Simulation summary

Aluminum-site barium (BaAl) in CuAu-I Ga$_{0.5}$Al$_{0.5}$As (an ordered alloy) was studied in HSE06, where its d$_{min}$(Ba–As), q = +1 equals 2.88 Å, its displacement of Ba from the lattice site in charge state +1 equals 1.08 Å, its d$_{min}$(Ba–As), q = 0 equals 2.92 Å, its displacement of Ba from the lattice site in charge state 0 equals 0.91 Å, its d$_{min}$(Ba–As), q = -1 equals 2.99 Å and its displacement of Ba from the lattice site in charge state -1 equals 0.79 Å.